Computed values

formula & space group & case & method & volume strain ε$_{V}$ [%] \\
\hline
PbBrI & R-3m & at 3 GPa & HSE06+D3 & -14.71 \\
BCl & P42/nmc & at 1.5 GPa & HSE06+D3 & -15.41 \\
TiNiPd$_{2}$ & #123 & P = 9 GPa & r²SCAN & -3.978 \\
3R-MoSSe & #160 & P = 4 GPa & r²SCAN+D3(BJ) & -6.391 \\
BaO & P63/mmc & at 4 GPa & r²SCAN & -5.619 \\
SrRhGe$_{3}$ & #107 & P = 7.5 GPa & r²SCAN & -6.939 \\
MoVS$_{2}$Se$_{2}$ & #156 & P = 1 GPa & r²SCAN+D3(BJ) & -2.143 \\
otavite (cadmium(II) carbonate) & #167 & P = 6 GPa & r²SCAN & -5.243 \\
ScAlN$_{2}$ & #115 & P = 3 GPa & PBEsol & -1.697 \\
Sn$_{4}$TiS$_{4}$Se$_{6}$ & #156 & P = 1 GPa & r²SCAN+D3(BJ) & -3.152 \\
Mg$_{2}$SeTe & #156 & P = 1.5 GPa & r²SCAN & -3.237 \\
Sn$_{2}$GeSi & #115 & P = 4 GPa & r²SCAN & -5.683 \\
MnAl & P4/mmm & at 5 GPa & PBEsol & -2.809 \\
Cs$_{2}$TlVSe$_{4}$ & #121 & P = 1 GPa & r²SCAN & -5.201 \\
NbCo3Al2 & P4/mmm & at 5 GPa & r²SCAN & -2.267 \\
ZrVAg & #129 & P = 7.5 GPa & r²SCAN & -5.504 \\
Rb$_{2}$CdF$_{2}$Cl$_{2}$ & #139 & P = 6 GPa & r²SCAN & -12.72 \\
AuAg$_{4}$ & #87 & P = 2.5 GPa & r²SCAN & -2.057 \\
Hf2ZrSeTe5 & P3m1 & at 4 GPa & r²SCAN+D3(BJ) & -10.24 \\
LaHBrI & #160 & P = 2 GPa & HSE06+D3 & -8.466 \\
V4MoAl & P4/mmm & at 6 GPa & r²SCAN & -2.978 \\
Hf$_{2}$SnS$_{6}$ & #164 & P = 0.5 GPa & HSE06+D3 & -2.159 \\
BSi$_{2}$P & #122 & P = 4 GPa & r²SCAN & -2.942 \\
InSbO$_{3}$ & #160 & P = 6 GPa & r²SCAN & -6.565 \\
SnGe$_{3}$O$_{6}$ & #146 & P = 1.5 GPa & r²SCAN+rVV10 & -4.106 \\
MgSc$_{2}$SnO$_{6}$ & #146 & P = 8 GPa & r²SCAN & -4.212 \\
AgTaCl6 & R-3 & at 1 GPa & HSE06 & -6.561 \\
TiSTe & #187 & P = 3 GPa & r²SCAN+D3(BJ) & -6.697 \\
AlB$_{2}$P$_{3}$ & #156 & P = 2.5 GPa & PBEsol & -2.121 \\
ZrTaSnS$_{6}$ & #156 & P = 2 GPa & r²SCAN+D3(BJ) & -4.863 \\
Ba$_{2}$Cu$_{2}$CoO$_{2}$S$_{2}$ & #139 & P = 3 GPa & PBEsol & -3.137 \\
WC-type NbN & P-6m2 & at 2.5 GPa & r²SCAN & -0.749 \\